Calculations on α-hafnium with DFT-r2SCAN yield a permittivity at 633 nm (ε1) of 7.1 and a permittivity at 633 nm (ε2) of 26.
Calculations on Cu4ZrYSi4 [P4/mmm, #123] with DFT-r2SCAN yield a permittivity at 633 nm (ε1) of -0.10 and a permittivity at 633 nm (ε2) of 21.
Calculations on CuAg2GeTe4 [I-4, #82] with r2SCAN+rVV10 yield a permittivity at 633 nm (ε1) of 3.8 and a permittivity at 633 nm (ε2) of 5.3.
Calculations on C15 LaOs2 [Fd-3m] with DFT-r2SCAN yield a permittivity at 633 nm (ε1) of -17 and a permittivity at 633 nm (ε2) of 27.
With DFT-r2SCAN, we obtain for Ru4Sr3Ge4 [I-43m, #217] a permittivity at 633 nm (ε1) of 3.0 and a permittivity at 633 nm (ε2) of 12.
With DFT-r2SCAN, we obtain for Ga4Au2Ca3 [C2/m, #12] a permittivity at 633 nm (ε1) of -5.1 and a permittivity at 633 nm (ε2) of 24.
With DFT-r2SCAN, we obtain for AuCoFe2N [P4/mmm, #123] a permittivity at 633 nm (ε1) of 2.0 and a permittivity at 633 nm (ε2) of 17.
Calculations on TaAl [Cmcm] with DFT-r2SCAN yield a permittivity at 633 nm (ε1) of 1.8 and a permittivity at 633 nm (ε2) of 26.
Calculations on Y6P5 [C2/m, #12] with DFT-r2SCAN yield a permittivity at 633 nm (ε1) of 9.1 and a permittivity at 633 nm (ε2) of 7.9.
With DFT-r2SCAN, we obtain for Hf4NiAuP2 [Pm] a permittivity at 633 nm (ε1) of 4.9 and a permittivity at 633 nm (ε2) of 14.
Calculations on CdSnBi2 [Fm-3m] with r2SCAN+rVV10 yield a permittivity at 633 nm (ε1) of -8.9 and a permittivity at 633 nm (ε2) of 49.
With DFT-r2SCAN, we obtain for Fe6TiSi5 [Immm, #71] a permittivity at 633 nm (ε1) of 19 and a permittivity at 633 nm (ε2) of 16.
Calculations on Al2Au6Ag [C2/m, #12] with DFT-r2SCAN yield a permittivity at 633 nm (ε1) of -22 and a permittivity at 633 nm (ε2) of 15.
Calculations on AuRhTi [Cmcm, #63] with DFT-r2SCAN yield a permittivity at 633 nm (ε1) of 6.8 and a permittivity at 633 nm (ε2) of 31.
With r2SCAN+rVV10, we obtain for Zn2Au2Ba3Sb4 [P-3m1, #164] a permittivity at 633 nm (ε1) of 14 and a permittivity at 633 nm (ε2) of 22.
With DFT-r2SCAN, we obtain for In12MgCa3 [P4/mmm, #123] a permittivity at 633 nm (ε1) of -30 and a permittivity at 633 nm (ε2) of 16.
Calculations on Sc2VRu5Si2 [P4/mbm] with DFT-r2SCAN yield a permittivity at 633 nm (ε1) of 13 and a permittivity at 633 nm (ε2) of 30.
Calculations on Pt2Pd2Nb [C2/m, #12] with DFT-r2SCAN yield a permittivity at 633 nm (ε1) of 12 and a permittivity at 633 nm (ε2) of 37.
With DFT-r2SCAN, we obtain for IrGa [C2/m] a permittivity at 633 nm (ε1) of -1.5 and a permittivity at 633 nm (ε2) of 24.
Calculations on Nb2Lu2O7 [Fd-3m, #227] with DFT-r2SCAN yield a permittivity at 633 nm (ε1) of 5.3 and a permittivity at 633 nm (ε2) of 2.1.
With DFT-r2SCAN, we obtain for RuPtP [Pnma] a permittivity at 633 nm (ε1) of 1.2 and a permittivity at 633 nm (ε2) of 21.
Calculations on CsCl-type AgGd [Pm-3m, #221] with DFT-r2SCAN yield a permittivity at 633 nm (ε1) of -4.1 and a permittivity at 633 nm (ε2) of 8.1.
Calculations on ZnRh6Mg5 [Immm, #71] with DFT-r2SCAN yield a permittivity at 633 nm (ε1) of -4.6 and a permittivity at 633 nm (ε2) of 9.8.
Calculations on SnPd6Ca5 [Immm, #71] with DFT-r2SCAN yield a permittivity at 633 nm (ε1) of -8.2 and a permittivity at 633 nm (ε2) of 8.9.
Calculations on CaZn [Cmcm] with DFT-r2SCAN yield a permittivity at 633 nm (ε1) of -11 and a permittivity at 633 nm (ε2) of 7.4.
With r2SCAN+rVV10, we obtain for Y8Si3Te3Se [R-3m] a permittivity at 633 nm (ε1) of 4.3 and a permittivity at 633 nm (ε2) of 12.
Calculations on InPt2Se3 [P-3m1, #164] with DFT-r2SCAN yield a permittivity at 633 nm (ε1) of 4.7 and a permittivity at 633 nm (ε2) of 15.
With DFT-r2SCAN, we obtain for Zr3Ru2Rh [P4/mmm] a permittivity at 633 nm (ε1) of 0.73 and a permittivity at 633 nm (ε2) of 18.
Calculations on InIrGe [Pnma, #62] with DFT-r2SCAN yield a permittivity at 633 nm (ε1) of 2.2 and a permittivity at 633 nm (ε2) of 15.
With DFT-r2SCAN, we obtain for Sr3Rh7B2 [R-3m] a permittivity at 633 nm (ε1) of -8.3 and a permittivity at 633 nm (ε2) of 14.
With DFT-r2SCAN, we obtain for NiSc2S [Cmcm, #63] a permittivity at 633 nm (ε1) of -2.4 and a permittivity at 633 nm (ε2) of 12.
Calculations on EuSrTe2 [R-3m, #166] with r2SCAN+rVV10 yield a permittivity at 633 nm (ε1) of 6.5 and a permittivity at 633 nm (ε2) of 0.79.